{"compound": "V_As near the Al2O3/GaAs(001) interface (Ga-terminated GaAs)", "system": "depth 1.7 Å in GaAs from interface 1, upper cation-terminated GaAs(001)/Al2O3 interface", "method": "TASK", "remark": "one site in one model; shallow levels aren't counted; the defect moves or rebonds away from this site; includes a wider rearrangement of the stack; a lower state of another sort isn't counted", "equilibrium trap charge state with the Fermi level at Ev of GaAs [e]": 1, "stable charge q at the GaAs conduction-band edge Fermi level position [e]": -3}